First-principles data

HSE06 on r2SCAN geometries run on InGaZnO4 with an amorphous structure, Ga atom (with a share of the trapped electrons; neighbours O at 1.85, 1.88 and 1.94 Å; nearest metal In at 2.69 Å; 3.0 Å from the defect) at interstitial H (charge -1; as a hydroxyl; nearest metals Ga at 2.4 Å, Zn at 2.7 Å, In at 2.7 Å, Ga at 2.9 Å and Ga at 3.0 Å) (remark: such values missed their lab check; a learned potential made the glass; metals trap two of the electrons, and in HSE06 such forms are almost never as stable as charge +1; includes a lasting rearrangement of the glass) finished: quadrupole coupling C_Q of ⁷¹Ga = 19.9 MHz, field-gradient asymmetry η = 0.44